Computed values

* Cu2SnS3 [Imm2, orthorhombic]: PBEsol+D3(BJ) D(E) averaged from about 0.2 eV below to about 0.2 eV above E_F 0.064 states/eV per atom
* Sn3Ge5 [Amm2, orthorhombic]: PBEsol+SOC D(E) averaged from about 0.2 eV below to about 0.2 eV above E_F 0.090 states/eV per atom